Calculated properties

* HZO [I4_1/a], neutral vacant O site, 24-atom cell, from the pure elements: SevenNet-0 (machine-learned potential) defect formation energy 6.35 eV
* InGa4AlP6 [P1], neutral Ga-on-P antisite (site 2 of 6), 24-atom cell, from the pure elements: PW91 (remark: doubtful: it includes the strain energy of another functional's geometry) defect formation energy 2.71 eV
* Al4NiTi [Amm2], neutral antisite Al on the Ni sublattice, 36-atom cell, from the pure elements: TPSS (remark: doubtful: it includes the strain energy of another functional's geometry) defect formation energy 0.78 eV
* Sc2CO [P-6m2], neutral Li at an interstitial site, 32-atom cell, from the pure elements: PET-OMAD-S (machine-learned potential) defect formation energy 0.43 eV